{"formula": "amorphous InGaZnO4 (cooled at 270 K/ps)", "case": "H atom (neighbours Ga at 1.57 Å (which has 3 O), Ga at 2.03 Å (4 O); nearest O at 2.39 and 2.60 Å) at interstitial H (charge -1; as H on metal; nearest metals Ga at 1.6 Å, Ga at 2.0 Å, In at 2.6 Å, Zn at 3.5 Å and Zn at 3.5 Å)", "xc": "HSE06 on r2SCAN geometries", "remark": "such values missed their lab check, which had only other elements; a learned potential made the glass; usually not the lowest form at this charge", "²H quadrupolar coupling constant (C_Q) [MHz]": 0.077, "electric-field-gradient (EFG) asymmetry η": 0.26}